Simulation summary

An ordered monolayer of the sulfonic acid C6H6O3S (R-SO3H → RSO3* + H*, R = phenyl, H* on a surface anion) on bare wurtzite ZnO(10-10) (3.98 molecules per nm², 2 per cell) was studied in rev-vdW-DF2 (remark: this kind of calculation missed its lab check), where its monolayer thickness (from the uncoated surface's top atom to the molecules', not counting H) equals 6.5 Å. An ordered monolayer of the phosphonic acid C18H39O3P (R-PO(OH)2 → RPO3H* + ½ H2, R = octadecyl) on bare Al(111) (4.15 molecules per nm², 2 per cell) was studied in rev-vdW-DF2 (remark: this kind of calculation missed its lab check), where its monolayer thickness (from the uncoated surface's top atom to the molecules', not counting H) equals 19.3 Å. Within rev-vdW-DF2, an ordered monolayer of the alkyne C20H38 (R-C≡CH → RCC* + ½ H2, R = octadecyl) on bare Ta(110) surface (3.72 molecules per nm², 2 per cell) (remark: this kind of calculation missed its lab check) is found to have a monolayer thickness (from the uncoated surface's top atom to the molecules', not counting H) of 17.3 Å. An ordered monolayer of the amine C8H19N (R-NH2 → RNH2*, R = octyl) on bare (110)-oriented NiAl surface (3.46 molecules per nm², 2 per cell) was studied in rev-vdW-DF2 (remark: this kind of calculation missed its lab check), where its monolayer thickness (from the uncoated surface's top atom to the molecules', not counting H) equals 8.1 Å. Within rev-vdW-DF2, an ordered monolayer of the thiol C6H5F9S (R-SH → RS* + ½ H2, R = 1H,1H,2H,2H-perfluorohexyl) on bare (110)-oriented RuAl surface (2.66 molecules per nm², 1 per cell) (remark: this kind of calculation missed its lab check; r2SCAN+rVV10's magnetism here may be an artefact) is found to have a monolayer thickness (from the uncoated surface's top atom to the molecules', not counting H) of 7.8 Å. Within rev-vdW-DF2, an ordered monolayer of the carboxylic acid C8H8O2 (R-COOH → RCOO* + ½ H2, R = benzyl) on bare Co(0001) (3.81 molecules per nm², 2 per cell) (remark: this kind of calculation missed its lab check) is found to have a monolayer thickness (from the uncoated surface's top atom to the molecules', not counting H) of 6.6 Å. An ordered monolayer of the alkyne C8H6 (Si-H* + R-C≡CH → Si-CH=CHR*, R = phenyl) on H-capped Si(110) (every first-layer Si bearing a single H) (3.19 molecules per nm², 2 per cell) was studied in rev-vdW-DF2 (remark: this kind of calculation missed its lab check), where its monolayer thickness (from the uncoated surface's top atom to the molecules', not counting H) equals 6.0 Å. Within rev-vdW-DF2, an ordered monolayer of the alcohol C4H10O (R-OH → RO* + H*, R = butyl, H* on a surface anion) on clean alpha-Al2O3 (1-102) (4.11 molecules per nm², 1 per cell) (remark: this kind of calculation missed its lab check) is found to have a monolayer thickness (from the uncoated surface's top atom to the molecules', not counting H) of 5.1 Å. An ordered monolayer of the alkyne C10H18 (R-C≡CH → RCC* + ½ H2, R = octyl) on bare Rh(111) surface (4.02 molecules per nm², 1 per cell) was studied in rev-vdW-DF2 (remark: this kind of calculation missed its lab check), where its monolayer thickness (from the uncoated surface's top atom to the molecules', not counting H) equals 9.0 Å. An ordered monolayer of C6H6O (R-OH → RO* + H*, R = phenyl, H* on a surface anion) on β-Ga2O3, clean (010) surface (4.37 molecules per nm², 3 per cell) was studied in rev-vdW-DF2 (remark: this kind of calculation missed its lab check), where its monolayer thickness (from the uncoated surface's top atom to the molecules', not counting H) equals 5.0 Å. An ordered monolayer of the thiol C12H26S (R-SH → RS* + H*, R = dodecyl, H* on a surface anion) on bare tetragonal SrTiO3(001), TiO2-ended (4.95 molecules per nm², 3 per cell) was studied in rev-vdW-DF2 (remark: this kind of calculation missed its lab check; protons moved, so the layer isn't quite the equation's product), where its monolayer thickness (from the uncoated surface's top atom to the molecules', not counting H) equals 15.5 Å. An ordered monolayer of the carboxylic acid C5H10O2 (R-COOH → RCOO* + ½ H2, R = butyl) on bare WC(0001), ending in W (3.9 molecules per nm², 2 per cell) was studied in rev-vdW-DF2 (remark: this kind of calculation missed its lab check; a carboxylate has bent over, and binds through its carbon too), where its monolayer thickness (from the uncoated surface's top atom to the molecules', not counting H) equals 5.5 Å. Within rev-vdW-DF2, an ordered monolayer of the thiol C11H24S (R-SH → RS* + ½ H2, R = undecyl) on bare Ir(111) (4.49 molecules per nm², 2 per cell) (remark: this kind of calculation missed its lab check) is found to have a monolayer thickness (from the uncoated surface's top atom to the molecules', not counting H) of 13.1 Å. Within rev-vdW-DF2, an ordered monolayer of the amine C8H19N (R-NH2 → RNH2*, R = octyl) on bare (110)-oriented RuO2 surface (5.1 molecules per nm², 2 per cell) (remark: this kind of calculation missed its lab check; r2SCAN+rVV10's magnetism here may be an artefact; without spin, though the layer may be magnetic) is found to have a monolayer thickness (from the uncoated surface's top atom to the molecules', not counting H) of 10.1 Å. Within rev-vdW-DF2, an ordered monolayer of the phosphonic acid C12H11O3P (R-PO(OH)2 → RPO3H* + H*, R = biphenyl-4-yl, H* on a surface anion) on unmodified ZrO2(-111) in the monoclinic phase (4.51 molecules per nm², 2 per cell) (remark: this kind of calculation missed its lab check; a proton has passed between the heads, so the equation gives their average form) is found to have a monolayer thickness (from the uncoated surface's top atom to the molecules', not counting H) of 10.1 Å.